First-principles data

According to optB88-vdW//rev-vdW-DF2, CCHC on O-precovered Ir(111) (5.8 O/nm²) (1.03 nm² cell) (remark: the same calculation in rev-vdW-DF2 missed its lab check on clean surfaces) has an E_f (vs. CH₄(g), H₂(g)) of 4.67 eV and an E_ads − E_ads(clean surface), positive if weaker of 0.69 eV.
According to optB88-vdW//rev-vdW-DF2, CH₂CHCHC on Rh(100) (remark: the same calculation in rev-vdW-DF2 missed its lab check) has an E_f (vs. CH₄(g), H₂(g)) of 3.20 eV.
According to r2SCAN, interstitial O near the interface of HfO2/SiO2 on Si(110) (4.1 Å into the amorphous HfO2 from interface 3, the second interface of SiO2 with HfO2, bonded to 2 Hf + 1 O at charge 0, bonded to 3 Hf at charge -2, Fermi level at the VBM of Si, against O2 molecules) (remark: one site in one model; not checked against measurements) has a formation energy (q = 0) of 0.44 eV.
According to DD-PBE0, O-site N in amorphous Ga-Zn mixed oxide ([Ga]:[Zn] = 1:1) (at an O site originally bonded to Ga at 1.85 Å, Ga at 1.86 Å, Ga at 1.87 Å, Fermi level at the conduction band minimum, against ½N2 and ½O2) (remark: a learned potential made the glass; not checked against measurements, and a related check on crystals missed; one site in one model) has a defect formation energy, q = +1 of 6.88 eV and a defect formation energy, q = -1 of 3.04 eV.